DFT results

With r2SCAN+rVV10, we obtain for the reaction [C11H19O2]* + RuO4 → [C11H19O2]O2RuO2* at a full inhibitor layer of 2,2,6,6-tetramethyl-3,5-heptanedione (enol) (bound by Hthd + NH2* → C11H19O2* + NH3; 1.7 per nm²), less one molecule per cell, on a-Si3N4 surface bearing 4.3 NH2 groups and 4.3 NH groups per nm² (1.16 nm² surface unit cell) (remark: one patch of a glass that a learned potential made; the reference layer relaxed to a lower form; the slab has a lower form) a shorter of the two C-O distances involved in the reaction at the transition state of 2.05 Å and a larger reactive C-O separation at the transition state of 2.15 Å.